DFT results

Crystal, Functional, Longest carbon-nitrogen bond length in the adsorbate [angstrom], Ni–N bond length in the adsorbate [angstrom]
Ni(CH3CH(CH3)NC(CH3)NC(CH3)CH3) bound to the mixed Al–Ni termination of NiAl(110), rev-vdW-DF2, 1.54, 1.93